Computed values

GeSnSiN4 (space group Cm) was studied in HSE06 (remark: doubtful: it includes the strain energy of another functional's geometry), where its ΔE_mix vs. R3m GeSi2N4 and R3m GeSn2N4 equals 66.56 meV/atom.